DFT results

[r2SCAN+rVV10] Pca2_1 Hf0.5Zr0.5O2:Si with 6.25% Si on the cation sublattice and 1.56% uncompensated O vacancies on the O sublattice, at zero stress, single quasirandom Hf15Zr15Si2O63 supercell without domain walls, tensor axes: 1 long axis, 3 along P (P = 0 in fluorite) (remark: not checked against measurements; uncertain, as one strain is very soft): d33 = -3.1 pm/V, d31 = -4.8 pm/V, d32 = -1.4 pm/V, d15 = -9.1 pm/V, d24 = 8.9 pm/V
[hybrid DFT (HSE06)] polar orthorhombic ZrO2 (space group Pca2_1) with 3.12% of the cations replaced by In and 3.12% by Nb, at zero stress, single quasirandom Zr30InNbO64 supercell without domain walls, tensor axes: 1 long axis, 3 along P (P = 0 in fluorite) (remark: not checked against measurements): d33 = -1.6 pm/V, d31 = -5.9 pm/V, d32 = -2.4 pm/V, d15 = -4.7 pm/V, d24 = 7.4 pm/V, d33,f of a substrate-clamped film along the c axis = -3.79 pm/V
[DFT (LDA)] polar orthorhombic HfO2 (space group Pca2_1) with 6.25% of the cations replaced by Sc and 6.25% by Ta, at zero stress, single quasirandom Hf28Sc2Ta2O64 supercell without domain walls, tensor axes: 1 long axis, 3 along P (P = 0 in fluorite) (remark: not checked against measurements): d33 = -2.4 pm/V, d31 = -1.7 pm/V, d32 = -1.8 pm/V, d15 = -1.8 pm/V, d24 = 7.5 pm/V, d33,f of a substrate-clamped film along the c axis = -3.62 pm/V
[DFT (LDA)] wurtzite Al0.75Sc0.25N co-doped with 2.08% C and 2.08% O on the anion sublattice, zero pressure, one Al36Sc12CN46O SQS, single-domain state (remark: the same calculation in r2SCAN+rVV10 missed its lab check): d33 = 21.1 pm/V, d31 = -7.5 pm/V, d15 = -2.7 pm/V, d33,f of a substrate-clamped film along the c axis = 12.00 pm/V
[hybrid DFT (HSE06)] wurtzite AlN doped with Y (16.7% of all cation sites), with the dopants filling adjacent c-planes in sequence, Al40Y8N48 supercell, zero stress, monodomain (remark: the same calculation in r2SCAN+rVV10 missed its lab check): d33 = 6.4 pm/V, d31 = -2.7 pm/V, d15 = -10.9 pm/V, d33,f of a substrate-clamped film along the c axis = 4.33 pm/V
[hybrid DFT (HSE06)] Pca21-phase HfO2 doped with 12.5% La and 6.25% Ti (cation-site basis) and containing 3.12% compensating O vacancies (O-site basis), at zero stress, single quasirandom Hf26La4Ti2O62 supercell without domain walls, tensor axes: 1 long axis, 3 along P (P = 0 in fluorite) (remark: not checked against measurements; the polar phase is strongly distorted; uncertain, as one strain is very soft; functionals disagree widely): d33 = -3.0 pm/V
[DFT (r2SCAN)] chromium-doped Hf0.5Zr0.5O2 in the polar Pca2_1 phase, Cr on 12.5% of cation sites with compensating V_O on 3.12% of O sites, at zero stress, single quasirandom Hf14Zr14Cr4O62 supercell without domain walls, tensor axes: 1 long axis, 3 along P (P = 0 in fluorite) (remark: not checked against measurements): d33 = -4.8 pm/V, d31 = -4.2 pm/V, d32 = -1.2 pm/V, d15 = -4.2 pm/V, d24 = 5.1 pm/V, d33,f of a substrate-clamped film along the c axis = -5.97 pm/V
[hybrid DFT (HSE06)] w-Al0.67Sc0.33N with 2.08% P on the anion sublattice, zero pressure, one Al32Sc16PN47 SQS, single-domain state (remark: the same calculation in r2SCAN+rVV10 missed its lab check): d33 = 20.3 pm/V, d31 = -7.2 pm/V, d15 = -2.2 pm/V, d33,f of a substrate-clamped film along the c axis = 11.59 pm/V
[hybrid DFT (HSE06)] Be/Sn co-substituted wurtzite GaN with cation-site fractions of 4.17% Be and 4.17% Sn, zero pressure, one Ga44Be2Sn2N48 SQS, single-domain state (remark: the same calculation in r2SCAN+rVV10 missed its lab check): d33 = 2.6 pm/V, d31 = -1.4 pm/V, d15 = -2.9 pm/V, d33,f of a substrate-clamped film along the c axis = 1.97 pm/V
[r2SCAN+rVV10] polar orthorhombic (Pca21) Hf0.5Zr0.5O2 with Y on 12.5% of the cation sites, Ce on 6.25% of the cation sites and compensating vacancies on 3.12% of the O sites, stress-free, one quasi-random Hf13Zr13Y4Ce2O62 cell, single domain, axis 1 the long one and 3 along the polarization as counted from fluorite (remark: not checked against measurements; the polar phase is strongly distorted; a more distorted form of the stress-free polar phase is lower; functionals disagree widely): d33 = -1.6 pm/V, d33,f of a substrate-clamped film along the c axis = -1.40 pm/V
[r2SCAN+rVV10] neodymium-doped Hf0.5Zr0.5O2 in the polar Pca2_1 phase, Nd on 12.5% of cation sites with compensating V_O on 3.12% of O sites, at zero stress, single quasirandom Hf14Zr14Nd4O62 supercell without domain walls, tensor axes: 1 long axis, 3 along P (P = 0 in fluorite) (remark: not checked against measurements): d33 = -1.9 pm/V, d31 = 1.1 pm/V, d32 = -3.1 pm/V, d15 = 3.1 pm/V, d24 = 9.6 pm/V, d33,f of a substrate-clamped film along the c axis = -2.70 pm/V
[r2SCAN+rVV10] polar orthorhombic (Pca21) Hf0.5Zr0.5O2 with S on 3.12% of the anion sites, at zero stress, single quasirandom Hf16Zr16O62S2 supercell without domain walls, tensor axes: 1 long axis, 3 along P (P = 0 in fluorite) (remark: not checked against measurements): d33 = -3.0 pm/V, d31 = -1.6 pm/V, d32 = -2.9 pm/V, d15 = -2.2 pm/V, d24 = 8.8 pm/V, d33,f of a substrate-clamped film along the c axis = -4.50 pm/V
[DFT (r2SCAN)] wurtzite AlN with Mg on 12.5% of the cation sites and Hf on 12.5% of the cation sites, stress-free, one quasi-random Al36Mg6Hf6N48 cell, single domain (remark: the same calculation in r2SCAN+rVV10 missed its lab check): d33 = 14.4 pm/V, d31 = -5.1 pm/V, d15 = -2.3 pm/V, d33,f of a substrate-clamped film along the c axis = 9.45 pm/V
[DFT (PBEsol)] wurtzite Al0.75Sc0.25N with 16.7% Ga on the cation sublattice, zero pressure, one Al28Sc12Ga8N48 SQS, single-domain state (remark: the same calculation in r2SCAN+rVV10 missed its lab check): d33 = 14.5 pm/V, d31 = -5.5 pm/V, d15 = -3.1 pm/V, d33,f of a substrate-clamped film along the c axis = 8.73 pm/V
[DFT (PBEsol)] samarium-doped Hf0.5Zr0.5O2 in the polar Pca2_1 phase, Sm on 6.25% of cation sites with compensating V_O on 1.56% of O sites, at zero stress, single quasirandom Hf15Zr15Sm2O63 supercell without domain walls, tensor axes: 1 long axis, 3 along P (P = 0 in fluorite) (remark: not checked against measurements): d33 = -2.6 pm/V, d31 = -1.8 pm/V, d32 = -2.8 pm/V, d15 = -2.8 pm/V, d24 = 8.6 pm/V, d33,f of a substrate-clamped film along the c axis = -4.15 pm/V
[DFT (PBEsol)] polar orthorhombic ZrO2 (space group Pca2_1) with 12.5% of the cations replaced by In and 12.5% by Ta, at zero stress, single quasirandom Zr24In4Ta4O64 supercell without domain walls, tensor axes: 1 long axis, 3 along P (P = 0 in fluorite) (remark: not checked against measurements): d33 = -2.7 pm/V, d31 = -6.0 pm/V, d32 = -2.0 pm/V, d15 = -4.6 pm/V, d24 = 9.1 pm/V, d33,f of a substrate-clamped film along the c axis = -5.01 pm/V
[r2SCAN+rVV10] polar orthorhombic (Pca21) HfO2 with Sc on 3.12% of the cation sites and H on 1.56% of the anion sites, stress-free, one quasi-random Hf31ScO63H cell, single domain, axis 1 the long one and 3 along the polarization as counted from fluorite (remark: not checked against measurements): d33 = -1.9 pm/V, d31 = -2.4 pm/V, d32 = -1.9 pm/V, d15 = -2.4 pm/V, d24 = 6.2 pm/V, d33,f of a substrate-clamped film along the c axis = -3.26 pm/V
[hybrid DFT (HSE06)] wurtzite-structure Al0.75Sc0.25N with 12.5% cation-site occupancy by hafnium and 4.17% charge-compensating metal-site vacancies, zero pressure, one Al28Sc12Hf6N48 SQS, single-domain state (remark: the same calculation in r2SCAN+rVV10 missed its lab check): d33 = 29.2 pm/V, d31 = -9.6 pm/V, d15 = -1.3 pm/V, d33,f of a substrate-clamped film along the c axis = 16.44 pm/V
[r2SCAN+rVV10] wurtzite GaN with 25% Sc on the cation sublattice, zero pressure, one Ga36Sc12N48 SQS, single-domain state (remark: this method missed its lab check): d33 = 8.9 pm/V, d31 = -3.6 pm/V, d15 = -3.4 pm/V, d33,f of a substrate-clamped film along the c axis = 5.64 pm/V
[hybrid DFT (HSE06)] wurtzite GaN with 16.7% Er on the cation sublattice, zero pressure, one Ga40Er8N48 SQS, single-domain state (remark: the same calculation in r2SCAN+rVV10 missed its lab check): d33 = 6.7 pm/V, d31 = -3.0 pm/V, d15 = -3.7 pm/V, d33,f of a substrate-clamped film along the c axis = 4.40 pm/V
[DFT (LDA)] wurtzite AlN with Mg on 16.7% of the cation sites and Zr on 16.7% of the cation sites, stress-free, one quasi-random Al32Mg8Zr8N48 cell, single domain (remark: the same calculation in r2SCAN+rVV10 missed its lab check): d33 = 21.4 pm/V, d31 = -7.8 pm/V, d15 = -3.6 pm/V, d33,f of a substrate-clamped film along the c axis = 12.10 pm/V
[hybrid DFT (HSE06)] polar orthorhombic (Pca21) ZrO2 with Ba on 6.25% of the cation sites and compensating vacancies on 3.12% of the O sites, stress-free, one quasi-random Zr30Ba2O62 cell, single domain, axis 1 the long one and 3 along the polarization as counted from fluorite (remark: not checked against measurements): d33 = -2.3 pm/V, d31 = -3.9 pm/V, d32 = -6.3 pm/V, d15 = -10.7 pm/V, d24 = 4.1 pm/V, d33,f of a substrate-clamped film along the c axis = -5.08 pm/V
[hybrid DFT (HSE06)] tellurium-doped ZrO2 in the polar Pca2_1 phase, Te on 3.12% of cation sites, at zero stress, single quasirandom Zr31TeO64 supercell without domain walls, tensor axes: 1 long axis, 3 along P (P = 0 in fluorite) (remark: not checked against measurements): d33 = -1.2 pm/V, d31 = -4.4 pm/V, d32 = -2.2 pm/V, d15 = -3.8 pm/V, d24 = 7.2 pm/V, d33,f of a substrate-clamped film along the c axis = -3.13 pm/V
[DFT (LDA)] wurtzite Al0.67Sc0.33N with 8.33% Ga on the cation sublattice, zero pressure, one Al28Sc16Ga4N48 SQS, single-domain state (remark: the same calculation in r2SCAN+rVV10 missed its lab check): d33 = 30.0 pm/V, d31 = -10.7 pm/V, d15 = -2.7 pm/V, d33,f of a substrate-clamped film along the c axis = 14.38 pm/V
[DFT (r2SCAN)] Ca/Si co-substituted wurtzite AlN with cation-site fractions of 16.7% Ca and 16.7% Si, zero pressure, one Al32Ca8Si8N48 SQS, single-domain state (remark: the same calculation in r2SCAN+rVV10 missed its lab check; functionals disagree widely): d33 = 4.5 pm/V, d33,f of a substrate-clamped film along the c axis = 2.93 pm/V
[r2SCAN+rVV10] zinc-doped Hf0.5Zr0.5O2 in the polar Pca2_1 phase, Zn on 9.38% of cation sites with compensating V_O on 4.69% of O sites, at zero stress, single quasirandom Zr15Hf14Zn3O61 supercell without domain walls, tensor axes: 1 long axis, 3 along P (P = 0 in fluorite) (remark: not checked against measurements; linear only in small strains): d33 = -1.6 pm/V, d31 = 2.0 pm/V, d32 = -2.7 pm/V, d15 = 2.5 pm/V, d24 = 11.4 pm/V, d33,f of a substrate-clamped film along the c axis = -2.10 pm/V
[DFT (LDA)] polar orthorhombic ZrO2 (space group Pca2_1) with 3.12% of the cations replaced by Ca and 6.25% by Nb, at zero stress, single quasirandom Zr29Nb2CaO64 supercell without domain walls, tensor axes: 1 long axis, 3 along P (P = 0 in fluorite) (remark: not checked against measurements): d33 = -3.4 pm/V, d31 = -1.1 pm/V, d32 = -2.9 pm/V, d15 = -1.9 pm/V, d24 = 9.7 pm/V, d33,f of a substrate-clamped film along the c axis = -4.80 pm/V
[DFT (r2SCAN)] polar orthorhombic (Pca21) ZrO2 with Sc on 6.25% of the cation sites and V on 6.25% of the cation sites, stress-free, one quasi-random Zr28Sc2V2O64 cell, single domain, axis 1 the long one and 3 along the polarization as counted from fluorite (remark: not checked against measurements): d33 = -2.5 pm/V, d31 = -6.7 pm/V, d32 = -3.7 pm/V, d15 = -10.8 pm/V, d24 = 9.0 pm/V, d33,f of a substrate-clamped film along the c axis = -5.22 pm/V
[DFT (LDA)] aluminum-doped Hf0.5Zr0.5O2 in the polar Pca2_1 phase, Al on 18.8% of cation sites with compensating V_O on 4.69% of O sites, at zero stress, single quasirandom Hf13Zr13Al6O61 supercell without domain walls, tensor axes: 1 long axis, 3 along P (P = 0 in fluorite) (remark: not checked against measurements): d33 = -4.9 pm/V, d31 = 0.8 pm/V, d32 = -1.2 pm/V, d15 = 0.3 pm/V, d24 = 6.6 pm/V, d33,f of a substrate-clamped film along the c axis = -5.08 pm/V
[DFT (r2SCAN)] B4-type GaN with 41.7% of its cation sites occupied by Sc, columnar dopant ordering along the c axis, Ga28Sc20N48 supercell, zero stress, monodomain (remark: the same calculation in r2SCAN+rVV10 missed its lab check): d33 = 14.9 pm/V, d31 = -5.6 pm/V, d15 = -2.9 pm/V, d33,f of a substrate-clamped film along the c axis = 8.54 pm/V
[DFT (PBEsol)] wurtzite GaN:Mg (12.5% of cation sites) with compensating N vacancies (4.17% of N sites), zero pressure, one Ga42Mg6N46 SQS, single-domain state (remark: the same calculation in r2SCAN+rVV10 missed its lab check; the gap is narrow, which makes responses unsure): d33 = 4.6 pm/V, d31 = -2.2 pm/V, d15 = -4.5 pm/V, d33,f of a substrate-clamped film along the c axis = 3.29 pm/V
[DFT (LDA)] polar orthorhombic (Pca21) HfO2 with Y on 6.25% of the cation sites and Nb on 6.25% of the cation sites, stress-free, one quasi-random Hf28Y2Nb2O64 cell, single domain, axis 1 the long one and 3 along the polarization as counted from fluorite (remark: not checked against measurements): d33 = -2.7 pm/V, d31 = -1.6 pm/V, d32 = -1.8 pm/V, d15 = -1.7 pm/V, d24 = 8.2 pm/V, d33,f of a substrate-clamped film along the c axis = -3.90 pm/V